DFT results

r2SCAN gives a neutral Ga-on-Ag antisite in Mg6Ag2Ga (space group P-3m1) (36-atom cell) a mean outward relaxation of the nearest neighbours around the defect of 0.012 angstrom and a largest atomic shift in the host crystal of 0.116 angstrom.